r²SCAN+rVV10 gives Fr4SF2 [Cmmm, No. 65] a formation energy of -2.02 eV/atom.

r²SCAN+rVV10 predicts that Ag4Li2Te3 [P-3m1, No. 164] has a formation energy of -0.41 eV/atom.

DFT-r2SCAN gives AlMgF5 [C2/c, No. 15] a formation energy of -3.81 eV/atom.

rev-vdW-DF2 predicts that TiS2 [Cmce, No. 64] has a formation energy of -1.38 eV/atom. Experimentally, TiS2 (hexagonal, P-3m1) has a formation enthalpy of -407.1 kJ/mol, or -1.406 eV/atom (298 K).